Formula & Symmetry & Case & Theory & Remark & Work function [eV] \\
\hline
manganese palladium germanide (MnPdGe) & - & (10-10) surface slab, approx. thickness 10 Å, Pt instead of the outermost Pd & RPBE & - & 4.5 \\
TaWSe4 & Cm & sheet, 1 layer & GGA-PBE & - & 5.3 \\
(0001) intermetallic Mn$_{3}$Sn surface & P6$_{3}$/mmc, #194 & 4.3 Å thin film & r²SCAN & - & 4.2 \\
GeBi$_{2}$Se$_{2}$Te$_{2}$ & R3m, #160 & 2D sheet, N = 2 layers & GGA-PBE & doubtful & 5.9 \\
BaSi & Cmcm & (100) surface, 9.9 Å film & optB88-vdW & - & 1.4 \\
η-AuSn4 & Ccce & (001) surface, 6.6 Å film & GGA-PBE & - & 4.0 \\
titanium tantalum niobium carbide (TiTaNbC$_{3}$) & Imm2, #44 & (010) surface plane, 8.8 Å thin film & GGA-PBEsol & - & 3.7 \\
(110) cubic sodium bismuthide surface & - & 10.7 Å thin film & MS2 & - & 3.3 \\
tantalum molybdenum selenide (TaMoSe$_{4}$) & Cm, #8 & 2D sheet, 1-layer & GGA-PBEsol & - & 5.5 \\
potassium manganese phosphide (KMnP) & P4/nmm, #129 & (100) surface plane, 7.6 Å thin film & GGA-PBE & not the ground state & 3.0 \\
intermetallic WRe & - & (010) surface slab, approximately 9 Å thick, {110} in cubic notation, with ruthenium replacing the outermost rhenium & rSCAN & - & 5.1 \\
NbP (niobium phosphide) & I4$_{1}$md, #109 & (110) surface plane, 5.9 Å thin film & WC & - & 3.7 \\